r2SCAN+rVV10 gives InGeSiP (Cc) a calculated band gap of 1.00 eV.